DFT results

formula	symmetry	case	functional	remark	result
Mg4NiAu2	R-3m, no. 166	(10-10) surface plane, 5.2 Å film	hybrid DFT (HSE06)	-	calculated band gap 0.00 eV
ordered Hf1.5Zr0.5CN	C2/m, no. 12	Va_Hf^{0} (next to 2 C and 4 N), 32-atom cell	DFT (r2SCAN)	-	mean outward shift of the defect site's first shell of neighbours 0.138 Å; largest shift of a host atom 0.161 Å
Ca3Mg2Al7	-	(100)-oriented film, about 14 Å thick (on the ordered crystal's own axes)	DFT (PBEsol)	doubtful: a label or description may not fit the structure that was computed	work function 3.44 eV
Pd3Ge	I4/mcm, no. 140	-	DFT (r2SCAN)	-	density of states within about 0.4 eV of the Fermi level 0.296 states/eV per atom
FeCo5Ni2	I4/mmm, no. 139	-	EAM (force field)	-	bulk modulus 171 GPa
NaFeGe2O6 pyroxene	-	(001) surface plane, 10.5 Å film	r2SCAN+rVV10	not the ground state	electron affinity 6.15 eV
CoPd	-	(0001)-oriented film, about 8 Å thick ({111} on the underlying cubic axes), with Ru for the outermost Pd	PBEsol+SOC	-	work function 5.28 eV
HfMo3Se2Te6	P3m1	-	r2SCAN+rVV10	-	density of states within about 0.4 eV of the Fermi level 0.218 states/eV per atom
CuCrGeS4	C2/m, no. 12	Va_Ge^{0}, 28-atom cell	PBE0	-	calculated gap between filled and empty levels 0.000 eV
NbMoSn2S8	Pmm2, no. 25	Nb_Sn^{0} (site 2 of 2), 24-atom cell	r2SCAN+rVV10	-	density of states within about 0.4 eV of the Fermi level 0.390 states/eV per atom
Sr3Nb4O12	Im-3, no. 204	-	vdW-DF2	-	density of states within about 0.4 eV of the Fermi level 0.206 states/eV per atom
Cs3CuF6	P-1, no. 2	Va_Cs^{0} (8-fold site), 30-atom cell, from the pure elements	DFT (PBEsol)	-	defect formation energy 4.79 eV
ordered In0.5Ga0.5P0.5As0.5	Pmm2, no. 25	(010) surface plane, 10.2 Å film	hybrid DFT (HSE06)	-	electron affinity 4.01 eV
RhCo3Ni2	P3m1, no. 156	(11-20) surface plane, 3.8 Å film	PBEsol+SOC	-	work function 4.59 eV
La2NiGa6	Fm-3m, no. 225	(111) surface plane, 20.4 Å film	hybrid DFT (HSE06)	doubtful: it includes the strain energy of another functional's geometry	surface energy 1.19 J/m2
CaGaAl2	Pnma, no. 62	-	PET-OMAD-S (machine-learned potential)	-	volume 21.2 Å³/atom
AuCoO2	P63/mmc, no. 194	Mn_Co, 1 in 8	BEEF-vdW	-	net spin moment of the cell 3.907 μB; largest spin moment on one atom 3.282 μB
Ni2SnSb	Pbcm, no. 57	-	PET-OMat-S (machine-learned potential)	-	lowest optical phonon at the zone centre (negative if imaginary) 71.51 cm⁻¹
KClF2	R-3m, no. 166	(11-20) surface plane, 8.6 Å film	HSEsol	doubtful: it includes the strain energy of another functional's geometry	surface energy 0.15 J/m2
ScTi2N2	Immm	-	MS1	doubtful: it includes the strain energy of another functional's geometry	energy of formation -1.55 eV/atom
hexagonal perovskite barium nickelate	-	vanadium dopant on a nickel site, 1 in 6	DFT (PBEsol)	-	calculated widest gap near the Fermi level 0.978 eV; calculated gap between filled and empty levels 0.000 eV
CsMgTlF4	I4mm, no. 107	Va_F^{0} (2-fold site), 35-atom cell, from the pure elements	vdW-DF2	-	defect formation energy 5.78 eV
potassium chromium disulfide	R3m, no. 160	Pb_Cr, 1 in 7	DFT (PBEsol)	-	net spin moment of the cell 17 μB; largest spin moment on one atom 2.771 μB
AcOH	F-43m, no. 216	(110) surface plane, 4.1 Å film	hybrid DFT (HSE06)	-	ionization energy 4.88 eV
TaFeGe	P63mc, no. 186	(11-20) surface plane, 6.1 Å film	DFT (r2SCAN)	-	mean distance to the nearest neighbour 2.511 Å; distance between the film's outermost nuclei 4.528 Å; shortest distance between two atoms 2.491 Å
HfGeSi2O8	Immm, no. 71	Va_Si^{0}, 48-atom cell	DFT (PBEsol)	doubtful: the moment doesn't fit the electron count, so bands are partly filled on this k-mesh	net spin moment of the cell 2.571 μB; largest spin moment on one atom 0.524 μB
Ca2Pt3PdAl4	P-4m2, no. 115	Va_Pt^{0} (5-fold site), 30-atom cell	DFT (r2SCAN)	-	mean outward shift of the defect site's first shell of neighbours 0.023 Å; largest shift of a host atom 0.083 Å
Y3Au5	P-62m	-	PET-OMat-S (machine-learned potential)	-	lowest optical phonon at the zone centre (negative if imaginary) 29.45 cm⁻¹
Ir2Rh3	P21/m	(010) surface, 5.7 Å film	HISS+SOC	-	calculated band gap 0.00 eV
Sc2Zn	I4/mmm, no. 139	(100) surface plane, 9.8 Å film	HISS	doubtful: it includes the strain energy of another functional's geometry	surface energy 1.44 J/m2
wurtzite magnesium selenide	P63mc, no. 186	Rh_Mg, 1 in 24	DFT (r2SCAN)	-	net spin moment of the cell 3 μB; largest spin moment on one atom 1.857 μB
Be4B	P4/nmm	neutral B-on-Be antisite (11-fold site), 40-atom cell	MS-B86bl	-	density of states within about 0.4 eV of the Fermi level 0.097 states/eV per atom